DFT results

When tetragonal Sc$_5$ZrAu$_4$ (P4/mmm) is calculated with SevenNet-l3i5 (machine-learned potential) (remark: without LO-TO splitting), the highest-frequency Γ mode without LO–TO splitting is 225 cm⁻¹. We ran PET-MAD-S 1.6 (machine-learned potential) on monoclinic CaAuGa (C2/m) (remark: without LO-TO splitting) and found that its highest-frequency Γ mode without LO–TO splitting is 211 cm⁻¹. We ran GGA-PBEsol on La2YO3 (P-3m1) (remark: without LO-TO splitting) and found that its highest-frequency Γ mode without LO–TO splitting is 375 cm⁻¹. We ran GGA-PBEsol on orthorhombic LiMgInO$_3$ (Imm2) (remark: without LO-TO splitting) and found that its highest-frequency Γ mode without LO–TO splitting is 572 cm⁻¹.